crystal; case; functional; isotropic hyperfine coupling constant for ⁹Be [MHz]; ⁹Be dipolar HFC constant A_dip (A∥ = A_iso + 2A_dip) [MHz]; ⁹Be quadrupole coupling constant [MHz]; Voronoi spin population of the atom [electrons]
c-BN; Be_B–Be_B, charge -1, spin 1/2, about C2v symmetry, nucleus: Be with 4 N at 1.63 to 1.69 Å, part of the defect, 1.69 Å from the atom with the most spin, mean of 2 alike; DD-PBE0 on HSE06 geometries; 3.20; -1.59; 0.76; 0.026